Crystal & Symmetry & Method & Result \\
\hline
La$_5$RuIr$_2$ & Cm & r2SCAN & reflectance (450 nm) 49 %; reflectance (550 nm) 52 %; reflectance (633 nm) 53 %; reflectance (650 nm) 53 % \\
Sr$_4$Pd$_4$Al & P4$_2$/n & r2SCAN & nearest neighbours (Pd–Al) 2.42 Å; nearest neighbours (Sr–Pd) 3.11 Å \\